Relaxed structures from a DFT study of one triplet O2 molecule in borosilicate glass with four B to 15 Si (modelled as Si30B8O72)

They can include metastable forms, forms that only their symmetry keeps from distorting, and reference structures, such as a clean host or a free molecule. Many lattices were held, and may come from another functional. Learned potentials proposed many of the starting structures, and made any amorphous part.

A cell of the film with one added O2 (8 B, 74 O and 30 Si atoms, net moment 2 μB), relaxed in r2SCAN+rVV10:
112
Lattice="11.9836 0.0909 0.2505 0.0905 11.5842 0.0179 0.25 0.0179 11.8101" pbc="T T T"
Si 0.657 1.623 0.223
Si 3.225 8.204 0.154
Si 0.994 10.223 0.181
Si 10.08 10.133 0.282
O 11.033 1.847 0.393
O 6.681 7.886 0.512
O 8.884 2.74 0.584
O 1.087 0.146 0.719
O 2.252 9.374 0.688
O 11.532 9.741 0.927
B 10.052 2.357 1.19
O 1.277 2.735 1.195
Si 8.11 8.117 1.187
O 9.284 11.116 1.317
O 3.493 7.181 1.384
B 9.91 6.096 1.483
O 8.724 6.734 1.749
O 7.934 9.141 2.433
O 10.273 2.511 2.518
O 3.537 2.906 2.502
O 10.627 5.538 2.479
Si 1.921 2.999 2.638
Si 8.711 10.53 2.74
Si 3.631 7.398 2.984
O 5.886 3.912 3.064
O 1.508 4.503 3.088
O 3.375 8.951 3.328
O 5.459 1.314 3.416
Si 4.814 2.773 3.473
O 5.11 6.975 3.505
O 7.713 11.546 3.462
O 1.405 1.924 3.722
O 8.077 3.322 3.714
B 7.076 4.238 3.671
O 2.494 6.551 3.744
O 9.961 10.228 3.688
B 10.727 5.51 3.838
Si 9.652 3.026 3.918
B 2.12 5.281 4.034
O 0.321 11.171 3.959
Si 6.218 0.147 4.207
O 5.392 10.399 4.164
O 7.193 5.462 4.27
O 2.951 11.376 4.267
Si 3.835 10.031 4.418
Si 1.433 0.514 4.487
O 10.423 4.342 4.478
O 11.182 6.598 4.519
Si 5.944 6.393 4.767
Si 11.03 10.507 4.848
O 9.896 1.819 4.937
O 4.372 3.026 5.009
O 2.419 4.755 5.264
O 11.517 9.08 5.424
O 4.936 5.525 5.688
O 6.575 7.569 5.665
Si 10.809 7.648 5.684
O 9.204 7.844 5.676
O 6.487 0.473 5.782
Si 3.869 4.319 5.839
O 3.658 9.394 5.901
O 1.192 0.747 6.062
B 9.82 1.078 6.075
O 10.353 11.368 6.06
Si 7.839 8.195 6.451
O 7.633 9.792 6.522
O 11.355 7.11 7.097
Si 6.742 11.028 7.063
O 9.327 1.631 7.214
O 3.742 3.866 7.353
O 11.439 3.908 7.409
O 10.306 4.37 7.373
Si 3.861 9.841 7.449
Si 1.467 0.441 7.615
O 5.321 10.51 7.616
O 2.734 10.935 7.818
O 7.971 7.632 7.954
O 7.181 2.837 8.237
O 7.404 0.205 8.257
O 1.91 1.857 8.251
O 1.533 7.216 8.347
Si 8.229 1.593 8.384
O 3.757 8.563 8.423
Si 11.918 7.455 8.562
O 12.177 11.531 8.552
O 6.88 5.405 8.734
Si 3.722 4.348 8.881
O 3.754 5.953 8.914
O 11.52 8.976 8.958
Si 2.951 7.336 9.098
Si 7.502 6.805 9.242
Si 6.614 3.918 9.311
B 1.909 2.463 9.47
O 2.435 3.717 9.629
O 5.042 3.749 9.598
O 11.301 6.366 9.57
Si 11.863 10.395 9.651
O 8.945 1.767 9.837
O 6.379 7.671 10.023
O 8.751 6.523 10.225
O 9.97 4.171 10.283
O 1.194 10.183 10.361
O 1.404 1.787 10.522
Si 10.155 5.769 10.511
O 10.606 10.783 10.624
O 7.408 3.701 10.71
O 2.756 7.524 10.696
Si 8.901 3.064 10.82
B 6.092 8.126 11.274
O 4.913 8.79 11.487
O 10.634 5.981 12.03
O 9.416 8.816 11.955

A cell of the film with one added O2 (8 B, 74 O and 30 Si atoms, net moment 2 μB), relaxed in r2SCAN+rVV10:
112
Lattice="11.9836 0.0909 0.2505 0.0905 11.5842 0.0179 0.25 0.0179 11.8101" pbc="T T T"
Si 0.662 1.628 0.225
O 10.334 5.87 0.242
Si 3.205 8.227 0.159
Si 0.983 10.233 0.197
O 5.306 5.345 0.275
Si 10.082 10.111 0.289
O 11.044 1.892 0.36
O 4.326 4.623 0.408
O 8.89 2.762 0.535
O 6.661 7.958 0.509
O 2.256 9.41 0.701
O 1.042 0.151 0.753
O 11.533 9.717 0.932
B 10.058 2.401 1.151
O 1.292 2.734 1.194
Si 8.096 8.111 1.186
O 9.29 11.095 1.327
O 3.462 7.221 1.4
B 9.849 6.056 1.494
O 8.655 6.695 1.718
O 10.271 2.573 2.478
O 10.565 5.552 2.517
O 7.957 9.115 2.452
O 3.508 2.886 2.567
Si 1.893 2.994 2.654
Si 8.722 10.511 2.752
Si 3.596 7.417 3
O 5.859 3.906 3.078
O 1.471 4.51 3.061
O 5.462 1.307 3.417
O 3.334 8.963 3.365
Si 4.804 2.757 3.509
O 5.076 6.983 3.513
O 7.712 11.525 3.462
O 1.348 1.922 3.728
O 8.065 3.331 3.693
B 7.056 4.24 3.666
O 2.455 6.557 3.738
O 9.97 10.217 3.706
Si 9.64 3.031 3.894
B 10.7 5.506 3.871
B 2.095 5.279 4.005
O 0.339 11.134 3.988
Si 6.215 0.131 4.201
O 5.384 10.388 4.152
O 7.169 5.466 4.261
O 2.96 11.409 4.272
Si 3.825 10.05 4.433
Si 1.427 0.514 4.499
O 10.4 4.333 4.509
O 11.186 6.582 4.551
Si 5.921 6.395 4.766
O 9.887 1.777 4.859
Si 11.033 10.491 4.872
O 4.395 3.008 5.056
O 2.416 4.724 5.213
O 11.499 9.065 5.47
O 4.917 5.526 5.69
O 6.557 7.563 5.67
Si 10.796 7.628 5.715
O 9.19 7.815 5.682
O 6.471 0.462 5.776
Si 3.852 4.318 5.835
O 3.655 9.432 5.924
B 9.828 1.091 6.032
O 1.2 0.748 6.076
O 10.358 11.379 6.067
Si 7.826 8.186 6.449
O 7.632 9.785 6.498
O 11.32 7.08 7.135
Si 6.751 11.021 7.054
O 9.35 1.692 7.153
O 3.655 3.914 7.351
Si 3.868 9.859 7.476
Si 1.473 0.456 7.631
O 5.342 10.503 7.644
O 2.755 10.966 7.852
O 7.956 7.646 7.961
O 7.451 0.209 8.215
O 7.203 2.843 8.18
Si 8.259 1.606 8.331
O 1.897 1.883 8.257
O 1.535 7.186 8.346
O 3.74 8.57 8.436
Si 11.919 7.45 8.581
O 12.184 11.542 8.566
O 6.876 5.409 8.719
Si 3.712 4.357 8.887
O 3.767 5.961 8.973
O 11.551 8.984 8.952
Si 2.942 7.339 9.117
Si 7.489 6.808 9.244
Si 6.621 3.908 9.26
B 1.925 2.461 9.488
O 5.05 3.712 9.521
O 11.304 6.399 9.628
O 2.448 3.715 9.667
Si 11.869 10.401 9.66
O 8.971 1.762 9.787
O 6.366 7.673 10.024
O 9.956 4.176 10.201
O 8.737 6.526 10.23
O 1.195 10.201 10.377
O 1.453 1.754 10.536
Si 10.136 5.76 10.511
O 10.605 10.768 10.632
O 7.406 3.669 10.659
O 2.718 7.546 10.71
Si 8.909 3.06 10.765
B 6.073 8.147 11.265
O 4.887 8.8 11.464
O 9.426 8.79 11.965

A cell of the film with one added O2 (8 B, 74 O and 30 Si atoms, net moment 2 μB), relaxed in r2SCAN+rVV10:
112
Lattice="11.9836 0.0909 0.2505 0.0905 11.5842 0.0179 0.25 0.0179 11.8101" pbc="T T T"
Si 3.28 8.294 0.092
Si 0.649 1.65 0.228
Si 1.031 10.254 0.182
Si 10.128 10.131 0.259
O 11.028 1.896 0.426
O 6.694 7.956 0.457
O 8.89 2.8 0.639
O 1.077 0.176 0.73
O 2.318 9.446 0.688
O 11.576 9.736 0.912
Si 8.123 8.146 1.149
B 10.059 2.404 1.237
O 1.303 2.753 1.189
O 3.598 7.244 1.284
O 9.336 11.129 1.28
B 9.9 6.104 1.457
O 8.71 6.746 1.707
O 7.96 9.173 2.396
O 3.565 2.954 2.479
O 10.602 5.552 2.469
O 10.291 2.538 2.566
Si 1.948 3.031 2.63
Si 8.706 10.583 2.692
O 5.979 3.937 2.938
Si 3.694 7.438 2.888
O 1.511 4.53 3.066
O 3.467 8.986 3.254
O 7.662 11.633 3.3
O 5.151 6.976 3.437
Si 4.841 2.916 3.461
O 5.432 1.442 3.62
O 2.506 6.611 3.582
O 1.449 1.966 3.735
B 7.089 4.273 3.681
O 9.901 10.322 3.722
O 8.119 3.395 3.756
B 10.775 5.541 3.821
O 0.294 11.241 3.928
Si 9.685 3.077 3.966
B 2.089 5.382 3.967
Si 6.261 0.209 4.206
O 5.416 10.477 4.155
O 2.94 11.375 4.168
O 7.107 5.441 4.39
Si 3.865 10.069 4.362
Si 1.449 0.529 4.455
O 10.477 4.394 4.502
O 11.292 6.633 4.46
Si 5.924 6.493 4.776
Si 11.021 10.565 4.842
O 4.398 3.405 4.933
O 9.904 1.885 5.006
O 2.33 4.971 5.253
O 11.527 9.126 5.381
O 6.632 7.701 5.567
Si 10.881 7.664 5.636
O 9.27 7.796 5.605
O 6.699 0.411 5.761
Si 3.792 4.595 5.833
O 4.825 5.841 5.775
O 3.667 9.424 5.839
O 1.266 0.699 6.047
B 9.868 1.125 6.134
O 10.393 11.414 6.086
Si 7.929 8.175 6.407
O 4.149 1.29 6.513
O 7.824 9.768 6.603
O 11.416 7.129 7.055
Si 6.868 10.983 7.062
O 9.422 1.654 7.305
O 3.631 4.059 7.317
Si 3.932 9.808 7.395
O 4.776 1.588 7.52
O 5.429 10.413 7.527
Si 1.534 0.392 7.602
O 2.817 10.898 7.834
O 8.028 7.498 7.861
O 7.449 0.21 8.274
O 1.94 1.814 8.256
O 7.264 2.856 8.263
O 1.585 7.131 8.321
O 3.808 8.504 8.333
Si 8.282 1.591 8.437
Si 11.97 7.41 8.538
O 12.238 11.469 8.51
O 6.841 5.408 8.799
Si 3.718 4.361 8.89
O 11.608 8.925 8.985
O 3.81 5.953 9.075
Si 2.987 7.336 9.088
Si 7.531 6.804 9.212
Si 6.62 3.901 9.329
B 1.912 2.44 9.465
O 5.04 3.668 9.513
O 11.313 6.315 9.519
O 2.444 3.691 9.626
Si 11.925 10.367 9.641
O 8.936 1.742 9.922
O 6.465 7.779 9.944
O 8.774 6.535 10.204
O 9.937 4.163 10.271
O 1.249 10.217 10.363
O 1.364 1.792 10.514
Si 10.165 5.757 10.486
O 10.659 10.768 10.595
O 7.379 3.683 10.748
O 2.743 7.652 10.657
Si 8.884 3.068 10.867
B 6.139 8.211 11.193
O 4.953 8.876 11.373
O 9.457 8.821 11.932
O 10.642 5.977 12.009

A cell of the film with one added O2 (8 B, 74 O and 30 Si atoms, net moment 2 μB), relaxed in r2SCAN+rVV10:
112
Lattice="11.9836 0.0909 0.2505 0.0905 11.5842 0.0179 0.25 0.0179 11.8101" pbc="T T T"
Si 3.136 8.187 0.133
Si 0.564 1.605 0.202
Si 0.905 10.206 0.161
Si 9.991 10.114 0.262
O 10.941 1.83 0.373
O 6.59 7.871 0.495
O 8.794 2.726 0.558
O 0.994 0.129 0.701
O 2.163 9.358 0.666
O 11.443 9.72 0.904
B 9.96 2.344 1.166
O 1.187 2.718 1.172
Si 8.019 8.101 1.168
O 9.197 11.098 1.298
O 3.404 7.164 1.362
B 9.816 6.076 1.467
O 8.631 6.717 1.73
O 7.845 9.124 2.414
O 10.179 2.503 2.494
O 3.446 2.891 2.479
O 10.533 5.522 2.465
Si 1.83 2.98 2.616
Si 8.622 10.513 2.721
O 5.795 3.895 3.042
Si 3.538 7.38 2.962
O 1.413 4.484 3.067
O 3.283 8.933 3.305
O 5.366 1.296 3.393
O 7.624 11.53 3.441
Si 4.722 2.755 3.451
O 5.016 6.954 3.487
O 1.317 1.902 3.697
O 7.982 3.3 3.696
B 6.984 4.218 3.652
O 2.398 6.535 3.718
O 9.872 10.21 3.67
B 10.632 5.491 3.824
Si 9.558 3.007 3.897
O 0.232 11.151 3.944
B 2.027 5.264 4.01
O 5.303 10.381 4.137
Si 6.126 0.13 4.183
O 7.101 5.442 4.251
O 2.861 11.356 4.256
Si 3.747 10.01 4.397
Si 1.344 0.496 4.469
O 10.324 4.324 4.464
O 11.092 6.576 4.507
Si 5.852 6.373 4.748
Si 10.94 10.488 4.83
O 9.809 1.794 4.908
O 4.281 3.009 4.988
O 2.33 4.739 5.239
O 11.426 9.06 5.407
O 6.484 7.55 5.646
O 4.847 5.506 5.671
Si 10.717 7.629 5.67
O 9.113 7.826 5.658
O 6.391 0.458 5.759
Si 3.777 4.301 5.817
O 3.578 9.367 5.878
O 1.1 0.738 6.043
B 9.73 1.06 6.05
O 10.262 11.349 6.042
Si 7.746 8.18 6.43
O 7.539 9.777 6.493
Si 6.65 11.012 7.039
O 11.259 7.092 7.084
O 9.236 1.619 7.185
O 3.642 3.849 7.33
O 11.522 3.862 7.373
O 10.377 4.294 7.373
Si 3.775 9.819 7.426
Si 1.379 0.422 7.593
O 5.23 10.496 7.596
O 2.638 10.906 7.787
O 7.877 7.626 7.936
O 7.317 0.188 8.23
O 1.837 1.83 8.235
O 7.09 2.819 8.21
O 1.446 7.203 8.323
Si 8.14 1.577 8.357
O 3.674 8.543 8.402
Si 11.83 7.441 8.545
O 12.087 11.519 8.533
O 6.797 5.388 8.705
Si 3.631 4.33 8.859
O 3.662 5.934 8.894
O 11.434 8.963 8.938
Si 2.863 7.319 9.077
Si 7.415 6.788 9.22
Si 6.527 3.902 9.283
B 1.824 2.441 9.451
O 2.349 3.695 9.612
O 4.955 3.733 9.57
O 11.219 6.355 9.561
Si 11.774 10.382 9.632
O 8.857 1.751 9.809
O 6.289 7.645 10.007
O 8.666 6.508 10.2
O 9.882 4.155 10.256
O 1.106 10.17 10.34
O 1.309 1.768 10.501
Si 10.067 5.752 10.491
O 10.517 10.767 10.605
O 7.32 3.686 10.682
O 2.666 7.508 10.675
Si 8.812 3.049 10.793
B 6.002 8.106 11.255
O 4.824 8.773 11.464
O 9.325 8.798 11.935
O 10.54 5.954 12.015

A cell of the film with one added O2 (8 B, 74 O and 30 Si atoms, net moment 2 μB), relaxed in r2SCAN+rVV10:
112
Lattice="11.3768 0.2237 0.1267 0.2234 11.6565 -0.1698 0.1243 -0.1699 11.7415" pbc="T T T"
O 10.68 2.819 0.175
Si 9.323 6.74 0.448
O 10.179 5.377 0.502
Si 6.518 5.702 0.481
O 5.591 2.43 0.656
Si 11.311 4.238 0.661
O 10.649 10.878 0.845
O 3.493 4.09 0.86
O 7.836 6.45 1.012
O 1.698 8.59 0.985
Si 6.402 1.128 1.204
O 1.868 7.418 1.293
O 9.992 7.855 1.403
Si 4.852 3.586 1.549
O 7.874 1.57 1.693
O 5.86 4.84 1.686
O 0.427 3.819 2.07
Si 10.922 11.086 2.422
O 5.582 0.518 2.473
O 2.916 0.781 2.539
O 1.051 11.387 2.482
B 2.366 11.385 2.799
Si 9.799 8.381 2.918
O 4.486 2.87 2.952
Si 8.669 1.759 3.091
O 9.562 3.104 3.065
O 10.756 9.653 3.149
Si 4.338 1.259 3.18
O 8.259 8.854 3.166
O 9.636 0.468 3.251
Si 11.035 3.58 3.543
O 2.994 10.415 3.55
O 10.162 7.193 3.942
O 0.381 2.141 4.203
O 6.818 6.916 4.23
O 7.615 1.965 4.321
O 6.845 4.256 4.447
Si 7.364 8.434 4.44
O 10.955 4.803 4.579
O 6.154 9.471 4.682
O 4.337 1.033 4.778
B 2.725 9.982 4.822
B 7.069 3.024 5.006
Si 10.17 6.1 5.124
Si 7.115 5.666 5.222
O 1.449 9.749 5.223
B 3.348 1.619 5.515
O 8.695 5.63 5.592
O 2.162 0.956 5.678
Si 0.619 1.486 5.66
O 3.726 9.754 5.712
O 8.311 8.388 5.767
O 3.485 2.898 5.975
Si 5.286 9.684 6.043
O 11.106 0.388 6.075
O 6.733 2.883 6.328
Si 0.413 10.338 6.297
O 10.958 6.679 6.406
O 10.568 9.534 6.479
O 6.222 5.879 6.56
O 0.349 2.601 6.792
O 5.765 11.026 6.818
Si 9.071 9.191 6.936
O 5.583 8.419 7.026
O 3.675 6.667 7.079
O 8.35 10.61 7.132
O 9.124 2.807 7.348
B 3.845 3.175 7.258
B 3 5.538 7.437
Si 5.267 6.878 7.41
O 1.661 5.505 7.583
Si 7.547 2.611 7.685
O 3.744 4.427 7.735
Si 11.5 6.15 7.837
O 1.03 10.469 7.782
Si 7.047 11.265 7.788
Si 10.563 3.236 7.96
O 4.288 2.15 8.054
O 7.174 1.147 8.221
O 10.639 4.828 8.244
O 9.024 8.331 8.309
O 7.125 3.653 8.855
O 2.309 0.703 8.955
O 5.468 6.629 9
O 11.32 7.305 8.961
Si 1.921 10.892 9.048
O 6.748 10.555 9.207
O 10.798 2.433 9.335
O 3.146 9.871 9.259
Si 3.61 1.553 9.393
Si 10.022 8.086 9.565
O 4.686 0.635 10.148
B 7.551 3.659 10.154
B 3.878 9.201 10.191
O 10.381 9.503 10.248
O 3.113 2.741 10.335
O 3.565 5.336 10.393
Si 4.581 6.591 10.362
O 3.619 7.886 10.387
O 1.031 10.894 10.402
Si 5.827 11.046 10.431
O 8.495 2.769 10.596
O 9.754 0.476 10.744
Si 9.947 2.077 10.665
O 9.341 7.129 10.676
O 4.89 9.807 10.892
O 7.012 4.563 10.995
Si 10.877 10.847 10.99
Si 2.903 4.089 11.167
O 1.321 4.31 11.385
O 5.558 6.586 11.649
O 6.81 11.5 11.625

A cell of the film with one added O2 (8 B, 74 O and 30 Si atoms, net moment 2 μB), relaxed in r2SCAN+rVV10:
112
Lattice="11.3768 0.2237 0.1267 0.2234 11.6565 -0.1698 0.1243 -0.1699 11.7415" pbc="T T T"
O 10.682 2.82 0.162
Si 9.319 6.741 0.426
O 10.171 5.375 0.482
Si 6.515 5.703 0.465
O 5.586 2.435 0.639
Si 11.307 4.241 0.648
O 3.491 4.097 0.844
O 10.655 10.871 0.824
O 7.832 6.455 0.992
Si 6.399 1.132 1.185
O 9.992 7.855 1.38
Si 4.849 3.59 1.534
O 7.87 1.575 1.675
O 5.86 4.843 1.672
O 0.423 3.83 2.059
Si 10.919 11.084 2.401
O 5.577 0.521 2.453
O 2.91 0.784 2.525
O 1.048 11.383 2.464
B 2.363 11.386 2.783
O 4.481 2.873 2.936
Si 9.796 8.378 2.895
O 9.562 3.104 3.046
Si 8.666 1.761 3.072
O 8.254 8.847 3.142
O 10.75 9.651 3.129
O 9.632 0.468 3.227
Si 4.334 1.262 3.162
Si 11.032 3.582 3.529
O 2.993 10.415 3.531
O 10.154 7.187 3.918
O 2.171 6.557 4.048
O 0.381 2.143 4.186
O 6.803 6.92 4.219
O 7.612 1.971 4.302
O 2.732 5.488 4.257
O 6.832 4.259 4.434
Si 7.359 8.436 4.42
O 10.945 4.8 4.571
O 6.155 9.48 4.663
O 4.337 1.033 4.76
B 2.723 9.977 4.8
B 7.065 3.027 4.991
Si 10.159 6.101 5.105
Si 7.103 5.67 5.21
O 1.446 9.746 5.201
B 3.349 1.618 5.498
Si 0.62 1.487 5.643
O 8.684 5.633 5.574
O 2.163 0.955 5.661
O 8.312 8.39 5.743
O 3.724 9.75 5.691
O 3.487 2.897 5.958
Si 5.284 9.689 6.023
O 11.106 0.388 6.055
O 6.734 2.884 6.313
Si 0.413 10.338 6.276
O 10.946 6.686 6.385
O 10.565 9.539 6.463
O 6.215 5.884 6.553
O 0.351 2.6 6.777
O 5.758 11.034 6.799
Si 9.067 9.193 6.915
O 5.586 8.427 7.006
O 3.669 6.682 7.063
O 8.341 10.609 7.11
B 3.842 3.182 7.24
O 9.126 2.806 7.333
B 2.996 5.548 7.41
Si 5.261 6.89 7.398
O 1.655 5.513 7.546
Si 7.549 2.612 7.67
O 3.741 4.438 7.708
Si 11.495 6.154 7.812
O 1.037 10.467 7.759
Si 7.041 11.268 7.769
Si 10.565 3.238 7.944
O 4.286 2.163 8.043
O 7.173 1.148 8.204
O 10.64 4.83 8.222
O 9.018 8.332 8.288
O 7.128 3.655 8.84
O 2.311 0.701 8.935
O 11.317 7.308 8.938
O 5.451 6.652 8.99
Si 1.924 10.89 9.027
O 3.148 9.868 9.244
O 6.742 10.557 9.187
O 10.799 2.44 9.322
Si 3.607 1.558 9.378
Si 10.018 8.087 9.543
O 4.684 0.642 10.132
B 7.552 3.66 10.14
B 3.873 9.205 10.187
O 10.376 9.507 10.223
O 3.102 2.741 10.322
O 3.558 5.338 10.374
Si 4.567 6.6 10.355
O 3.603 7.894 10.406
O 1.03 10.893 10.379
Si 5.824 11.051 10.413
O 8.496 2.772 10.584
O 9.756 0.48 10.729
Si 9.949 2.081 10.651
O 9.339 7.13 10.654
O 4.887 9.814 10.88
O 7.009 4.564 10.979
Si 10.876 10.848 10.969
Si 2.898 4.093 11.152
O 1.318 4.317 11.374
O 5.551 6.584 11.636
O 6.809 11.506 11.605

A cell of the film with one added O2 (8 B, 74 O and 30 Si atoms, net moment 2 μB), relaxed in r2SCAN+rVV10:
112
Lattice="11.3768 0.2237 0.1267 0.2234 11.6565 -0.1698 0.1243 -0.1699 11.7415" pbc="T T T"
O 10.674 2.818 0.165
Si 9.323 6.74 0.435
O 10.178 5.376 0.496
Si 6.515 5.705 0.471
O 5.584 2.435 0.647
Si 11.308 4.235 0.651
O 10.654 10.874 0.831
O 3.488 4.098 0.854
O 7.835 6.45 0.998
Si 6.398 1.134 1.195
O 9.99 7.858 1.388
Si 4.848 3.592 1.541
O 7.87 1.578 1.683
O 5.859 4.844 1.678
O 0.428 3.812 2.059
O 1.666 6.795 2.131
Si 10.921 11.088 2.408
O 5.578 0.525 2.464
O 2.911 0.789 2.534
O 1.05 11.386 2.469
B 2.365 11.39 2.79
O 4.483 2.877 2.945
Si 9.8 8.381 2.904
Si 8.666 1.764 3.079
O 9.56 3.109 3.056
O 10.755 9.655 3.136
O 9.634 0.472 3.233
Si 4.335 1.266 3.172
O 2.157 6.5 3.213
O 8.259 8.85 3.153
Si 11.035 3.58 3.533
O 2.994 10.42 3.539
O 10.164 7.193 3.928
O 0.378 2.14 4.194
O 6.81 6.919 4.227
O 7.613 1.97 4.31
O 6.838 4.26 4.444
Si 7.364 8.436 4.43
O 10.959 4.806 4.566
O 6.159 9.479 4.672
O 4.336 1.04 4.771
B 2.726 9.982 4.809
B 7.065 3.026 4.998
Si 10.17 6.102 5.11
Si 7.113 5.67 5.218
O 1.45 9.745 5.21
B 3.345 1.623 5.507
O 8.695 5.631 5.577
O 2.161 0.957 5.67
Si 0.617 1.486 5.651
O 3.728 9.758 5.699
O 8.315 8.389 5.753
O 3.478 2.904 5.966
Si 5.288 9.689 6.032
O 11.106 0.385 6.062
O 6.728 2.88 6.319
Si 0.416 10.336 6.284
O 10.957 6.681 6.393
O 10.571 9.533 6.473
O 6.229 5.886 6.563
O 0.346 2.599 6.784
O 5.766 11.031 6.81
Si 9.072 9.191 6.925
O 5.585 8.425 7.013
O 3.676 6.671 7.058
O 8.35 10.61 7.119
B 3.843 3.181 7.247
O 9.121 2.815 7.336
B 3.001 5.543 7.42
Si 5.265 6.886 7.403
O 1.661 5.51 7.565
Si 7.545 2.613 7.675
O 3.745 4.433 7.724
Si 11.5 6.152 7.823
O 1.04 10.471 7.767
Si 7.049 11.266 7.778
O 4.288 2.155 8.042
Si 10.561 3.239 7.95
O 7.179 1.147 8.212
O 10.643 4.83 8.233
O 9.021 8.33 8.296
O 7.12 3.654 8.845
O 2.312 0.706 8.948
O 11.32 7.308 8.946
O 5.447 6.652 8.997
Si 1.923 10.894 9.037
O 6.754 10.556 9.198
O 10.79 2.434 9.325
O 3.145 9.872 9.256
Si 3.614 1.557 9.383
Si 10.021 8.085 9.552
O 4.692 0.639 10.132
B 7.544 3.66 10.145
B 3.873 9.207 10.196
O 10.377 9.505 10.232
O 3.121 2.744 10.328
O 3.557 5.342 10.386
Si 4.566 6.603 10.364
O 3.602 7.897 10.414
O 1.025 10.9 10.386
Si 5.831 11.049 10.42
O 8.488 2.773 10.589
O 9.746 0.477 10.735
Si 9.94 2.078 10.656
O 9.344 7.127 10.662
O 4.893 9.812 10.883
O 7.001 4.565 10.983
Si 10.872 10.849 10.976
Si 2.901 4.092 11.159
O 1.318 4.304 11.373
O 5.553 6.59 11.644
O 6.81 11.506 11.616

A cell of the film with one added O2 (8 B, 74 O and 30 Si atoms, net moment 2 μB), relaxed in r2SCAN+rVV10:
112
Lattice="11.3768 0.2237 0.1267 0.2234 11.6565 -0.1698 0.1243 -0.1699 11.7415" pbc="T T T"
O 10.677 2.825 0.161
Si 9.318 6.747 0.431
O 10.168 5.379 0.485
Si 6.513 5.714 0.467
O 5.584 2.442 0.64
Si 11.303 4.245 0.647
O 3.488 4.104 0.846
O 10.648 10.877 0.825
O 7.83 6.464 0.996
Si 6.395 1.139 1.188
O 9.994 7.858 1.387
Si 4.847 3.598 1.533
O 7.866 1.582 1.678
O 5.857 4.851 1.671
O 2.801 7.259 1.919
O 0.42 3.829 2.057
Si 10.916 11.093 2.402
O 5.572 0.529 2.454
O 2.906 0.797 2.526
O 1.045 11.393 2.46
O 3.704 7.202 2.745
B 2.36 11.398 2.782
O 4.481 2.883 2.937
Si 9.797 8.385 2.9
O 9.556 3.113 3.05
Si 8.662 1.768 3.075
O 8.255 8.854 3.145
O 10.751 9.66 3.131
O 9.63 0.476 3.228
Si 4.33 1.272 3.164
Si 11.029 3.588 3.529
O 2.989 10.428 3.53
O 10.159 7.199 3.928
O 0.375 2.148 4.187
O 6.807 6.924 4.221
O 7.609 1.976 4.306
O 6.836 4.266 4.44
Si 7.358 8.442 4.421
O 10.948 4.809 4.568
O 6.151 9.483 4.659
O 4.332 1.046 4.762
B 2.722 9.991 4.801
B 7.062 3.032 4.995
Si 10.164 6.108 5.11
Si 7.107 5.677 5.215
O 1.446 9.752 5.202
B 3.342 1.63 5.5
Si 0.613 1.493 5.645
O 8.688 5.641 5.579
O 2.158 0.965 5.663
O 8.307 8.401 5.747
O 3.724 9.768 5.691
O 3.479 2.909 5.962
Si 5.284 9.696 6.021
O 11.103 0.392 6.056
O 6.725 2.886 6.316
Si 0.412 10.343 6.278
O 10.954 6.687 6.391
O 10.566 9.54 6.465
O 6.219 5.892 6.558
O 0.342 2.606 6.777
O 5.765 11.038 6.796
Si 9.067 9.199 6.919
O 5.578 8.432 7.004
O 3.668 6.679 7.057
O 8.348 10.618 7.121
B 3.84 3.187 7.244
O 9.118 2.817 7.334
B 2.995 5.549 7.419
Si 5.257 6.895 7.398
O 1.656 5.513 7.566
Si 7.541 2.618 7.673
O 3.743 4.44 7.719
Si 11.495 6.158 7.821
O 1.035 10.475 7.761
Si 7.043 11.273 7.773
Si 10.558 3.244 7.946
O 4.283 2.162 8.04
O 7.171 1.154 8.21
O 10.636 4.835 8.229
O 9.017 8.334 8.289
O 7.118 3.661 8.842
O 2.305 0.711 8.941
O 11.315 7.314 8.944
O 5.443 6.663 8.992
Si 1.918 10.899 9.03
O 6.738 10.562 9.19
O 10.791 2.44 9.32
O 3.142 9.879 9.25
Si 3.604 1.565 9.379
Si 10.016 8.093 9.546
O 4.681 0.648 10.134
B 7.546 3.67 10.141
B 3.867 9.214 10.192
O 10.37 9.514 10.224
O 3.106 2.753 10.32
O 3.554 5.349 10.379
Si 4.562 6.611 10.358
O 3.597 7.904 10.41
O 1.022 10.903 10.38
Si 5.821 11.057 10.416
O 8.49 2.782 10.585
O 9.745 0.485 10.731
Si 9.941 2.086 10.652
O 9.338 7.137 10.659
O 4.884 9.821 10.883
O 7.005 4.576 10.979
Si 10.868 10.855 10.97
Si 2.896 4.101 11.153
O 1.314 4.32 11.373
O 5.549 6.597 11.638
O 6.806 11.513 11.608
